Simulation summary

MgCa4 (I4/m), neutral antisite magnesium on the calcium sublattice, supercell size: 25 atoms, chemical potential limit: Ca-rich by LDA (remark: doubtful: it includes the strain energy of another functional's geometry) => defect formation energy 0.3 eV
In4BaGe2 (P42/mnm) by optB88-vdW (remark: doubtful: it includes the strain energy of another functional's geometry) => energy of formation -0.2 eV per atom
ordered Ga0.25Al0.75As (P3m1), tin substituting for gallium (site 2 of 2), 25% Sn substitution by AM05 (remark: doubtful) => net spin moment of the cell 0.195 μB, largest spin moment on one atom 0.033 μB
TiPtCu4 (F-43m), Pd substituting for Pt, 25% Pd by HSE06 => density of states within about 0.4 eV of the Fermi level 0.328 states/eV per atom
Ga4AlP2As3 (P1), neutral P vacancy (next to 4 Ga), 30-atom cell, from the pure elements by PBEsol => defect formation energy 3.2 eV
Ga2AlIn2P3S3 (Pmm2) by PBEsol (remark: doubtful) => mean electronic relative permittivity 7.895, long-wavelength refractive index (mean over directions) 2.810
AlZnZr2 (Amm2) by HSE06 => density of states within about 0.2 eV of the Fermi level 0.638 states/eV per atom, mean Fermi velocity 4.761 10⁵ m/s
TaBaSe3 (P63/mmc), (10-10) facet, film 12.3 angstroms in thickness by GAM (remark: doubtful: it includes the strain energy of another functional's geometry) => surface energy 0.2 J/m²